Computed values

alpha-GaN, Ga-on-N antisite defect, net spin moment: 1 μB for charge +3, 2 μB for charge +2, metastable defect configuration for charge +2 | DD-r²SCAN (remark: one charge is never the lowest (negative U); such values missed their lab check) | vertical emission energy if radiative (electron capture at charge +3) 1.03 eV | vertical photoionization energy (electron release from charge +2) 3.37 eV | vertical emission energy if radiative (hole capture at charge +2) 0.32 eV | vertical photoionization energy (hole release from charge +3) 2.66 eV